Calculated properties

At the r2SCAN meta-GGA level, Hf2Zr2Si7P (C2/m, no. 12) shows a net magnetization of 0.00 μB/atom.
At the r2SCAN+rVV10 level, Cs2TlBiS3 (Pnma, no. 62) shows a net magnetization of 0.00 μB/atom.
According to r2SCAN meta-GGA, a Fe3Al13(02-21) slab (R3c, no. 161) (treated as non-magnetic) has an E_surf of 1.52 J/m^2.
At the HSE06 hybrid DFT level, Be2TiN2 (P6_3/mmc, no. 194) shows a theoretical Eg^dir of 1.84 eV.
According to HSE06 hybrid DFT, NaLiSbAsO6 (R3) has a theoretical Eg^dir of 5.19 eV.
At the DFT (PBEsol) level, rock-salt thorium monocarbide (Fm-3m, no. 225) shows a weighted surface energy γ̄ (Wulff shape) of 0.98 J/m^2, a relative area of the most exposed facet family in the Wulff construction of 100 %, a degree of flatness of the equilibrium particle shape of 1, an elongation of the equilibrium morphology of 1 and a formation energy of a 5 nm nanoparticle of -0.094 eV/atom.
According to r2SCAN meta-GGA, Si5O4N4 (Pmn2_1, no. 31) has a rigidity modulus of 75 GPa and a tensile modulus of 194 GPa.
According to r2SCAN+rVV10, NaTbMgZr2B5 (P-3) has an average volume per atom of 15.9 Å³/atom.
According to r2SCAN meta-GGA, Li2MnN (P6/mmm, no. 191) has a ΔHf of -0.51 eV/atom.
At the r2SCAN+rVV10 level, HgMo2Te4 (P-6m2, no. 187) shows a net magnetization of 0.00 μB/atom.
According to r2SCAN meta-GGA, a neutral Co monovacancy in Co2Pt5Cu (I4/mmm, no. 139) (in the cobalt-rich limit) has a formation energy of 1.48 eV.
At the DFT (PBEsol) level, WMo2C2O2 (R-3m, no. 166) shows an average volume per atom of 11.3 Å³/atom.
At the HSE06 hybrid DFT level, ZnSn3O7 (P2/m) shows a net magnetization of 0.00 μB/atom.
According to r2SCAN meta-GGA, a SrPbIn2Ge8N14(01-13) slab (P3, no. 143) (remark: may be polar) has an E_surf of 1.72 J/m^2.
According to r2SCAN meta-GGA, Mn2Pd5Sn (Pbam, no. 55) has a theoretical Eg of 0.00 eV.
At the the study of doping limits (r2SCAN+rVV10, against HSE06's band edges) level, Ag3SbSe2S2 (C2) shows an n-type pinning energy below the CBM of 0.05 eV.
At the HSE06 hybrid DFT level, AlGeTe (R-3m) shows a theoretical Eg of 1.14 eV.
According to r2SCAN+rVV10, CoNb2S6 (P-3m1, no. 164) has an average volume per atom of 17.9 Å³/atom.
At the r2SCAN meta-GGA level, Ni8GaAl (R-3m, no. 166) shows a largest local moment of 0.92 Bohr magnetons, a saturation magnetization of 0.37 T, a magnitude of the spin polarization at the Fermi level of 72 % and a ferromagnetic stabilization energy relative to the lowest competing magnetic order of 13 meV per magnetic atom.
According to r2SCAN+rVV10, TlIn5GaO9F3 (P1, no. 1) has a bulk modulus of 159 GPa.
According to HSE06 hybrid DFT, BiVWO7 (P-1) has a theoretical Eg^dir of 3.27 eV and a theoretical SOC-corrected band gap of 3.05 eV.
According to r2SCAN+rVV10, Mg3SeS2 (Immm) has an average volume per atom of 18.4 Å³/atom.
According to r2SCAN meta-GGA, a Ti2TaO2N(10-12) slab (P3_121, no. 152) has an E_surf of 2.12 J/m^2.
At the r2SCAN meta-GGA level, a Mg3Nb4O12F2(1 1 0) slab (C2/c, no. 15) shows an E_surf of 1.03 J/m^2.
At the r2SCAN, against HSE06's band edges level, a H interstitial in CuHgBe2InTe5 (P1, no. 1) shows a donor ionisation energy (EC − ED) of 0.96 eV, an energy of the defect's acceptor level (E_VBM = 0) of 0.77 eV, a trap depth of the deepest defect level, relative to the nearest band edge of 0.77 eV and a formation energy of H_i⁺ at the VBM relative to H2 gas of 1.12 eV.
According to HSE06 hybrid DFT, ZrSn2O6 (P4_2/mnm, no. 136) has a theoretical Eg of 4.35 eV.
At the r2SCAN+rVV10 level, CuInZrSe2S (Cmcm, no. 63) shows a ρ of 5.84 g cm⁻³, an energy above the convex hull of competing phases of 37 meV/atom and a crystal binding energy relative to isolated atoms of 4.57 eV/atom.
According to r2SCAN+rVV10, RaTiO3 (P4mm, no. 99) has a ΔHf of -3.37 eV/atom.
According to r2SCAN+rVV10, Ba2BeSiO2N2 (Pmna) has a net magnetization of 0.00 μB/atom.
At the r2SCAN meta-GGA level, Au4In3Sb3 (P3m1, no. 156) shows a bulk modulus of 78 GPa.
According to HSE06 hybrid DFT, CsSr3Cu11AuO16 (C2/m, no. 12) (remark: the magnetic order is undecided) has a largest local moment of 0.70 Bohr magnetons, a saturation magnetization of 0.00 T and a ferromagnetic stabilization energy relative to the lowest competing magnetic order of -80 meV per magnetic atom.
According to r2SCAN meta-GGA, a CaMgPd(1 1 2) slab (Pnma, no. 62) has an E_surf of 0.85 J/m^2.